Computed values

| formula | symmetry | functional | heat of formation [eV/atom] |
|---|---|---|---|
| CdMn₃S₄ | Cmmm | r²SCAN | -0.97 |